First-principles data

Calculations on amorphous ZrZnHfTaOx (Zr:Zn:Hf:Ta = 46:30:14:10) with r2SCAN+rVV10 (remark: a learned potential made the glass; this method failed its lab check; its conductivities tend to be low) yield a Allen-Feldman thermal conductivity at 300 K of 0.915 W/(m K) and a thermal diffusivity at 300 K of 0.354 mm²/s.

With r2SCAN+rVV10, we obtain for amorphous C:H (18 at.% H, 2.378 g/cm3) (remark: a learned potential made the glass; this method failed its lab check; its conductivities tend to be low) a Allen-Feldman thermal conductivity at 300 K of 1.63 W/(m K) and a thermal diffusivity at 300 K of 0.872 mm²/s.

Calculations on amorphous Ge–Si–S (14 at.% Ge, 36 at.% Si and 50 at.% S) with r2SCAN+rVV10 (remark: a learned potential made the glass; this method failed its lab check; its conductivities tend to be low) yield a Allen-Feldman thermal conductivity at 300 K of 0.272 W/(m K) and a thermal diffusivity at 300 K of 0.197 mm²/s.

With r2SCAN+rVV10, we obtain for amorphous Hf-Al-Si-O-N (cation ratio Hf:Al:Si = 56:35:9, N/(N+O) = 0.3) (remark: a learned potential made the glass; this method failed its lab check; its conductivities tend to be low) a Allen-Feldman thermal conductivity at 300 K of 0.808 W/(m K) and a thermal diffusivity at 300 K of 0.331 mm²/s.

Calculations on amorphous SiSnGaInOx (Si:Sn:Ga:In = 30:27:23:20) with r2SCAN+rVV10 (remark: a learned potential made the glass; this method failed its lab check; its conductivities tend to be low) yield a Allen-Feldman thermal conductivity at 300 K of 0.676 W/(m K) and a thermal diffusivity at 300 K of 0.294 mm²/s.

Calculations on amorphous Sn-Zn-O (cation ratio Sn:Zn = 70:30) with r2SCAN+rVV10 (remark: a learned potential made the glass; this method failed its lab check; its conductivities tend to be low) yield a Allen-Feldman thermal conductivity at 300 K of 0.817 W/(m K) and a thermal diffusivity at 300 K of 0.323 mm²/s.

Calculations on amorphous Si:H (12 at.% H, 2.281 g/cm3) with r2SCAN+rVV10 (remark: a learned potential made the glass; this method failed its lab check; its conductivities tend to be low) yield a Allen-Feldman thermal conductivity at 300 K of 0.689 W/(m K) and a thermal diffusivity at 300 K of 0.400 mm²/s.

Calculations on amorphous zirconium hafnium silicon oxide (Zr₀.₄₂Hf₀.₃₂Si₀.₂₆O₂) with r2SCAN+rVV10 (remark: a learned potential made the glass; this method failed its lab check; its conductivities tend to be low) yield a Allen-Feldman thermal conductivity at 300 K of 0.781 W/(m K) and a thermal diffusivity at 300 K of 0.336 mm²/s.

Calculations on amorphous zinc tin hafnium oxide (Sn/(Zn+Sn+Hf) = 0.12, Hf/(Zn+Sn+Hf) = 0.08) with r2SCAN+rVV10 (remark: a learned potential made the glass; this method failed its lab check; its conductivities tend to be low) yield a Allen-Feldman thermal conductivity at 300 K of 0.785 W/(m K) and a thermal diffusivity at 300 K of 0.289 mm²/s.

With r2SCAN+rVV10, we obtain for amorphous tantalum aluminum oxide (Al/(Ta+Al) = 0.15) (remark: a learned potential made the glass; this method failed its lab check; its conductivities tend to be low) a Allen-Feldman thermal conductivity at 300 K of 0.671 W/(m K) and a thermal diffusivity at 300 K of 0.307 mm²/s.

Calculations on amorphous Ge–As–S (31 at.% Ge, 37 at.% As and 32 at.% S) with r2SCAN+rVV10 (remark: a learned potential made the glass; this method failed its lab check; its conductivities tend to be low) yield a Allen-Feldman thermal conductivity at 300 K of 0.210 W/(m K) and a thermal diffusivity at 300 K of 0.138 mm²/s.

Calculations on amorphous Sb26Se52S22 with r2SCAN+rVV10 (remark: a learned potential made the glass; this method failed its lab check; its conductivities tend to be low) yield a Allen-Feldman thermal conductivity at 300 K of 0.145 W/(m K) and a thermal diffusivity at 300 K of 0.109 mm²/s.

With r2SCAN+rVV10, we obtain for amorphous Zr76Hf14Ta10 oxide (remark: a learned potential made the glass; this method failed its lab check; its conductivities tend to be low) a Allen-Feldman thermal conductivity at 300 K of 0.971 W/(m K) and a thermal diffusivity at 300 K of 0.385 mm²/s.

With r2SCAN+rVV10, we obtain for amorphous SiMgYOx (Si:Mg:Y = 73:15:12) (remark: a learned potential made the glass; this method failed its lab check; its conductivities tend to be low) a Allen-Feldman thermal conductivity at 300 K of 0.866 W/(m K) and a thermal diffusivity at 300 K of 0.448 mm²/s.

Calculations on amorphous Zn-Sn-O (cation ratio Zn:Sn = 70:30) with r2SCAN+rVV10 (remark: a learned potential made the glass; this method failed its lab check; its conductivities tend to be low) yield a Allen-Feldman thermal conductivity at 300 K of 0.807 W/(m K) and a thermal diffusivity at 300 K of 0.301 mm²/s.

Calculations on amorphous Si24S76 with r2SCAN+rVV10 (remark: a learned potential made the glass; this method failed its lab check; its conductivities tend to be low) yield a Allen-Feldman thermal conductivity at 300 K of 0.200 W/(m K) and a thermal diffusivity at 300 K of 0.161 mm²/s.